Simulation summary

Within PBEsol, the (11-20) surface of ZrFeSb [P63mc] (8.6 Å film) (remark: doubtful) is found to have a largest local magnetic moment (spin contribution) of 2.168 Bohr magnetons.